Calculated properties

* Ru (P63/mmc), free-standing 2.35 nm thick (10-10) film, 20 atomic layers, both faces Ru-terminated and cut 0.78 Å above the next layer: r2SCAN (remark: magnetic here, unlike the bulk, perhaps spuriously; functionals differ widely on its moments) largest atomic moment, m_max 0.45 Bohr magnetons, min. on-site moment μ_min (negative if antiparallel to μ_max) -0.45 Bohr magnetons, signed sum of atomic magnetic moments in the 20-atom cell 0.00 Bohr magnetons
* electron-impact cracking of SO(OH) gas to SO⁺ + OH + 2e⁻: PBE0-D3(BJ)//ωB97X-D3(BJ) (remark: not checked against measurements) thermochemical onset at 0 K 13.39 eV
* clean Si0.5Ge0.5(100)-p(2×2) surface with buckled dimers, one impact of a neutral 25 eV Ar atom, normal incidence, impact parameters 0.68 Å to Ge (4.4 Å deep) and 1.25 Å to Si (5.8 Å deep), slab at 0 K, depth measured from the topmost host atom, positive inward: r²SCAN molecular dynamics (remark: one trajectory, not a mean) PE gain (t = 425.2 fs) 10.35 eV, PE gain (t = 467.2 fs) 9.97 eV
* InGaZnO4 (P2/m, no. 10), complex formed by a silicon dopant on a gallium site and a nitrogen dopant on an oxygen site, Ga and Zn ordered in rows, charge +1, spin 1/2, on the O site with 2 Ga and 2 Zn at a mean 2.03 Å, about C1 symmetry, nucleus: Si with 3 O at 1.64 to 1.69 Å and 1 N at 1.76 Å, part of the defect, 1.76 Å from the atom with the most spin: HSE06 (remark: the isotropic part lacks core polarization) ²⁹Si HFC Axx (principal value of smallest magnitude) 34.1 MHz, ²⁹Si principal hyperfine coupling constant (intermediate in magnitude) 35.5 MHz, largest-magnitude principal value of the ²⁹Si hyperfine tensor 35.9 MHz